Simulation summary

vacancy–substitutional complex V_S–Sn_Mo in a freestanding 2H-MoS2 sheet was studied in r²SCAN+rVV10 (remark: not checked against measurements), where its binding energy of the complex (neutral pair from neutral constituents, positive if bound) equals 1.16 eV.